DFT results

CH3CO adsorbed on Al/Cu-terminated η2-CuAl(001) (axes b < c < a) by rev-vdW-DF2 => smallest bond length between C of the adsorbate and Al of the surface 2.04 Å, smallest bond length between O of the adsorbate and Al of the surface 1.88 Å, longest C-H bond length in the adsorbate 1.11 Å, C–C bond length in the adsorbate 1.50 Å, intramolecular C–O bond length of the adsorbed species 1.29 Å